DFT results

Calculations on the carbon-scandium pair (C_{i}–Sc_{Si}) in 4H-SiC (4H polytype, charge 0, spin 1/2, on the quasi-cubic site of Si, about Cs symmetry, nucleus: Sc with 6 C at 2.09 to 2.61 Å, part of the defect, 2.34 Å from the atom with the most spin) with HSE06 (remark: transition-metal guests' couplings missed their lab check) yield a ⁴⁵Sc hyperfine tensor eigenvalue closest to zero of -16.5 MHz, an eigenvalue of the hyperfine matrix A(⁴⁵Sc) with the middle absolute value of -34.5 MHz, an eigenvalue of the hyperfine matrix A(⁴⁵Sc) with the largest absolute value of -47.1 MHz and a core-polarization contribution to the ⁴⁵Sc isotropic hyperfine coupling constant of -19.5 MHz.